bare monoclinic ZrO2(-111), Si atom (bonded to H and 3 Cl, and to O of the surface) of intact adsorbed SiHCl3, coverage 0.75 per nm² by r2SCAN+rVV10 (remark: at best metastable, as a reacted form is lower) -> d(Si–H) 1.54 angstrom, minimum Si–Cl bond length 2.09 angstrom, longest Si-Cl bond distance 2.20 angstrom, length of the Si-O bond to the substrate 1.70 angstrom, z coordinate relative to the highest non-hydrogen atom of the slab without adsorbate 1.2 angstrom